Simulation summary

- FrZnI3 (space group Cmc21), (010) surface, 7.4 Å film: DFT (PBEsol) calculated electronic band gap 3.17 eV
- SrAg2GaS4 (space group I-42m, #121), (100) face, 6.7 Å thick film: hybrid DFT (HSE06) calculated electronic band gap 0.00 eV
- Ga6Al2As7Sb (space group Cm): DFT (r2SCAN) calculated electronic band gap 0.87 eV
- InP (space group P4_2/mnm, #136), (001) face, 14.6 Å thick film: HISS calculated electronic band gap 1.78 eV; vs observed: InP (phase not stated): band gap 1.35 eV (direct, unstrained)
- TiSi2O6 (space group Cc, #9): DFT (PBEsol) calculated electronic band gap 4.34 eV
- ScCr6Ge6 (space group P6/mmm), (10-11) surface, 3.8 Å film: r2SCAN+rVV10 calculated electronic band gap 0.00 eV
- RuFeRhGa (space group F-43m, #216), (110) face, 8.4 Å thick film: hybrid DFT (HSE06) calculated electronic band gap 0.00 eV
- BaIr2GaSn (space group P4/nmm), (100) surface, 8.9 Å film: DFT (PBEsol) calculated electronic band gap 0.00 eV
- NbFeCoGa (space group F-43m, #216): PBEsol+DMFT calculated electronic band gap 0.00 eV
- La3RuIn, film with its surfaces parallel to the (10-10) planes, slab thickness of about 13 Å, indexed in the ordered cell, La atoms nearest the surface replaced with Y: DFT (r2SCAN) calculated electronic band gap 0.00 eV
- Sr2ScBiO6 (space group R-3, #148): DFT (LDA) calculated electronic band gap 2.17 eV
- TaMo (space group C2/m), (010) surface, 9.0 Å film: DFT (r2SCAN) calculated electronic band gap 0.00 eV
- Ba2Ag2Cu2SeS3 (space group Cm, #8): DD-RSH-CAM calculated electronic band gap 2.46 eV
- K2HgTe2 (space group C2/m, #12), (010) face, 10.6 Å thick film: HISS calculated electronic band gap 2.78 eV
- AuSbTe (space group C2/c, #15), (110) face, 8.4 Å thick film: hybrid DFT (HSE06) calculated electronic band gap 0.97 eV
- Y4RhNi (space group C2/c, #15), (001) face, 7.6 Å thick film: DFT (PBEsol) calculated electronic band gap 0.00 eV